First-principles data

With an optimally tuned hybrid (PBE-based), we obtain for wurtzite OZn in #186 a tuned share of exact exchange at short range of 26.9 % and a spread of the Wannier function that it's tuned on of 0.98 Å². With an optimally tuned hybrid (PBE-based), we obtain for GaPSi$_{2}$ in #160 a tuned share of exact exchange at short range of 22.9 % and a spread of the Wannier function that it's tuned on of 4.18 Å². Calculations on ordered Mg$_{0.5}$Zn$_{0.5}$SiP$_{2}$ in #7 with an optimally tuned hybrid (PBE-based) yield a tuned share of exact exchange at short range of 26.2 % and a spread of the Wannier function that it's tuned on of 2.72 Å². Calculations on bixbyite In$_{2}$O$_{3}$ with an optimally tuned hybrid (PBE-based) yield a tuned share of exact exchange at short range of 22.1 % and a spread of the Wannier function that it's tuned on of 1.40 Å². With an optimally tuned hybrid (PBE-based), we obtain for α-CN$_{2}$Sr a tuned share of exact exchange at short range of 36.7 % and a spread of the Wannier function that it's tuned on of 2.95 Å². Calculations on CuAu-ordered GaAlN2 in P-4m2 with an optimally tuned hybrid (PBE-based) yield a tuned share of exact exchange at short range of 25.7 % and a spread of the Wannier function that it's tuned on of 1.39 Å². With an optimally tuned hybrid (PBE-based), we obtain for BeHg$_{3}$S$_{4}$ in #121 a tuned share of exact exchange at short range of 24.7 % and a spread of the Wannier function that it's tuned on of 2.39 Å². Calculations on w-AsB with an optimally tuned hybrid (PBE-based) yield a tuned share of exact exchange at short range of 22.8 % and a spread of the Wannier function that it's tuned on of 3.07 Å². Calculations on ordered In$_{0.5}$Al$_{0.5}$F$_{2}$ in #26 with an optimally tuned hybrid (PBE-based) yield a tuned share of exact exchange at short range of 47.9 % and a spread of the Wannier function that it's tuned on of 4.24 Å². With an optimally tuned hybrid (PBE-based), we obtain for beta-HgI$_{2}$O$_{6}$ a tuned share of exact exchange at short range of 23.9 % and a spread of the Wannier function that it's tuned on of 0.93 Å². Calculations on ordered Ga$_{0.5}$Al$_{0.5}$F$_{2}$ in #9 with an optimally tuned hybrid (PBE-based) yield a tuned share of exact exchange at short range of 46.9 % and a spread of the Wannier function that it's tuned on of 3.87 Å². With an optimally tuned hybrid (PBE-based), we obtain for GaGeNO$_{2}$ in #12 a tuned share of exact exchange at short range of 25.4 % and a spread of the Wannier function that it's tuned on of 0.95 Å². With an optimally tuned hybrid (PBE-based), we obtain for AsBiO$_{3}$ in #14 a tuned share of exact exchange at short range of 22.2 % and a spread of the Wannier function that it's tuned on of 1.20 Å². Calculations on Ag2Zn2GeSiTe6 in P21 with an optimally tuned hybrid (PBE-based) yield a tuned share of exact exchange at short range of 31.3 % and a spread of the Wannier function that it's tuned on of 3.14 Å². Calculations on Bi$_{2}$OSe$_{2}$ in #129 with an optimally tuned hybrid (PBE-based) yield a tuned share of exact exchange at short range of 22.9 % and a spread of the Wannier function that it's tuned on of 3.72 Å². Calculations on sulvanite-type Cu$_{3}$TaTe$_{4}$ with an optimally tuned hybrid (PBE-based) yield a tuned share of exact exchange at short range of 24.8 % and a spread of the Wannier function that it's tuned on of 3.53 Å². With an optimally tuned hybrid (PBE-based), we obtain for CaIn$_{2}$Se$_{4}$ in #66 a tuned share of exact exchange at short range of 32.4 % and a spread of the Wannier function that it's tuned on of 2.35 Å². With an optimally tuned hybrid (PBE-based), we obtain for monoclinic Ga2S3 in Cc a tuned share of exact exchange at short range of 30.2 % and a spread of the Wannier function that it's tuned on of 2.02 Å². Calculations on perovskite CaO$_{3}$Sn with an optimally tuned hybrid (PBE-based) yield a tuned share of exact exchange at short range of 26.4 % and a spread of the Wannier function that it's tuned on of 1.01 Å². With an optimally tuned hybrid (PBE-based), we obtain for H$_{4}$N$_{4}$TcV in #57 a tuned share of exact exchange at short range of 7.8 % and a spread of the Wannier function that it's tuned on of 3.67 Å². Calculations on Be5Te4S in P21 with an optimally tuned hybrid (PBE-based) yield a tuned share of exact exchange at short range of 37.0 % and a spread of the Wannier function that it's tuned on of 2.90 Å². Calculations on Al$_{2}$N$_{3}$Y in #36 with an optimally tuned hybrid (PBE-based) yield a tuned share of exact exchange at short range of 25.2 % and a spread of the Wannier function that it's tuned on of 1.69 Å². With an optimally tuned hybrid (PBE-based), we obtain for HfO$_{4}$Sn in #47 a tuned share of exact exchange at short range of 25.2 % and a spread of the Wannier function that it's tuned on of 0.87 Å². Calculations on CoAl5(BO3)6 in P-3 with an optimally tuned hybrid (PBE-based) yield a tuned share of exact exchange at short range of 30.7 % and a spread of the Wannier function that it's tuned on of 0.82 Å². With an optimally tuned hybrid (PBE-based), we obtain for ordered Sc$_{0.125}$Al$_{0.875}$N in #156 a tuned share of exact exchange at short range of 25.7 % and a spread of the Wannier function that it's tuned on of 1.41 Å². Calculations on chalcopyrite AgGaSe$_{2}$ with an optimally tuned hybrid (PBE-based) yield a tuned share of exact exchange at short range of 30.8 % and a spread of the Wannier function that it's tuned on of 2.48 Å². With an optimally tuned hybrid (PBE-based), we obtain for B3 BeTe a tuned share of exact exchange at short range of 35.2 % and a spread of the Wannier function that it's tuned on of 2.81 Å². With an optimally tuned hybrid (PBE-based), we obtain for Bi2O2Se in I4/mmm a tuned share of exact exchange at short range of 20.6 % and a spread of the Wannier function that it's tuned on of 3.92 Å². Calculations on O$_{12}$Si$_{3}$W$_{2}$ in #15 with an optimally tuned hybrid (PBE-based) yield a tuned share of exact exchange at short range of 24.3 % and a spread of the Wannier function that it's tuned on of 1.06 Å². With an optimally tuned hybrid (PBE-based), we obtain for InN$_{4}$Y$_{3}$ in #139 a tuned share of exact exchange at short range of 14.7 % and a spread of the Wannier function that it's tuned on of 1.91 Å². With an optimally tuned hybrid (PBE-based), we obtain for ordered Ba$_{1.5}$Sr$_{0.5}$ScTaO$_{6}$ in #11 a tuned share of exact exchange at short range of 25.0 % and a spread of the Wannier function that it's tuned on of 1.50 Å². Calculations on KCaWReO8 in P2/c with an optimally tuned hybrid (PBE-based) yield a tuned share of exact exchange at short range of 24.7 % and a spread of the Wannier function that it's tuned on of 1.10 Å².